Computed values

substitutional Ta at the Σ5(210)[001] symmetric tilt grain boundary in fcc Cu, GB area per Ta atom 0.14 nm², pulled perpendicular to the GB at 0 K with Poisson contraction suppressed, GBs spaced 12 Å apart in a 30-site bicrystal of minimum transverse size 3.6 Å / DFT-PBEsol (remark: not checked against measurements; usually a few % past an instability) / theoretical tensile strength from the maximum of the normal stress–strain curve: 23.0 GPa
Ru (P63/mmc), ordered alloy with Re substituting for 1 of 16 Ru atoms, neutral Ru15Re supercell, space group P-6m2, uniaxial tension along [0001], all other stress components relaxed / RPBE (remark: not checked against measurements; earlier instabilities weren't tested; the pure host has one before its peak) / ideal tensile strength (first maximum of the true stress): 39.8 GPa / ε_eng at peak tensile stress: 11.1 %